Crystal, Case, Functional, Remark, Result
the reaction PO* → O* + P* on Si-terminated PtSi(011) (axes b < a < c), -, optB88-vdW//rev-vdW-DF2, not checked against measurements; the surface itself rearranges, ΔE_rxn (species adsorbed separately) 0.53 eV
"Ru(0001), with a quarter layer of O in hcp hollows (2×2)", "surface Ru atom (bonded to H, O and 9 Ru; 1.1 Å below the adsorbate-free surface's top heavy atom; one of 3 alike) beside reacted HCl (split into Cl (on Ru) and H (on Ru)), coverage 0.99 per nm²", r2SCAN ΔSCF on r2SCAN+rVV10 geometries, other products may be lower, Fermi-referenced Ru 3d5/2 XPS binding energy calibrated to a single measured peak 280.11 eV; Ru 3d5/2 BE shift from the substrate signal 0.12 eV; Ru 3d5/2 initial-state shift vs. the substrate line 0.20 eV; final-state contribution to the Ru 3d5/2 core-level shift relative to the substrate peak -0.08 eV
O-bound tris(dimethylamido)molybdenum fragment from the reaction of Mo(NMe2)4 with surface O-H (byproduct HNMe2) on amorphous SiO2 having 4.1 OH per nm², "reaction Mo(NMe2)3* + H2 → MoH(NMe2)2* + HNMe2, 1.45 nm² cell", optB88-vdW//r2SCAN+rVV10, not checked against measurements; a structure isn't fully relaxed; one patch of a glass that a learned potential made; the adsorbed molecule has a nearly broken bond; the slab has a lower form, "ETS − EIS, with the adsorbed state as initial state (IS) 1.08 eV"
rutile-structured TiO2 with 1 aluminum substituted for titanium and 1 interstitially incorporated hydrogen per 8 formula units, "lowest arrangement found, (101) film clamped to the lattice of MoO2, space group P1, the ideal rutile cell's axes", PBEsol, not checked against measurements; for one orientation of the dopants, cell length a 4.711 Å; cell length b 4.782 Å; length of lattice vector c 2.906 Å; cell volume divided by the number of formula units 32.69 Å^3; largest cell-angle deviation Δθ_max from 90° 2.4 °